{"compound": "trigonal AuCo5Sn6", "space_group": "P-3m1, no. 164", "method": "r²SCAN", "density of states within about 0.4 eV of the Fermi level [states/eV per atom]": 0.550, "spin polarisation near the Fermi level [%]": -23.64, "largest spin moment on one atom [μB]": 1.249}
{"compound": "hexagonal close-packed Y", "method": "HSE06", "density of states within about 0.4 eV of the Fermi level [states/eV per atom]": 1.379}